compound; space group; theory; remark; heat of formation [eV atom⁻¹]
Be2Si2P3Bi; C2; PBEsol; -; -0.1
Zn4SnS3Se2; Imm2; LDA; doubtful: it includes the strain energy of another functional's geometry; -0.5
TaVMoCu; F-43m; r2SCAN; -; 0.1
ordered Nb0.5Ta0.5S1.5Se0.5; P3m1; r2SCAN-L; doubtful: it includes the strain energy of another functional's geometry; -1.1